{"formula": "Sc4IrPd2Zn", "sg": "R-3m", "xc": "r²SCAN", "formation enthalpy [eV/atom]": -0.85}
{"formula": "Ca2La2Y3", "sg": "Cmmm", "xc": "r²SCAN", "formation enthalpy [eV/atom]": 0.10}
{"formula": "C10H10Cl2N2", "sg": "P-1", "xc": "r2SCAN+rVV10", "formation enthalpy [eV/atom]": -0.09}
{"formula": "BaAgCd2", "sg": "Cmcm", "xc": "r²SCAN", "formation enthalpy [eV/atom]": -0.32}
{"formula": "Ag2RuF8", "sg": "C2/m", "xc": "r²SCAN", "formation enthalpy [eV/atom]": -1.67}
{"formula": "SnBiP2", "sg": "R-3m", "xc": "r²SCAN", "formation enthalpy [eV/atom]": 0.08}
{"formula": "Ba4Ge5Si2", "sg": "P2/m", "xc": "r²SCAN", "formation enthalpy [eV/atom]": -0.51}
{"formula": "YNiBC", "sg": "P4/nmm", "xc": "r²SCAN", "formation enthalpy [eV/atom]": -0.60}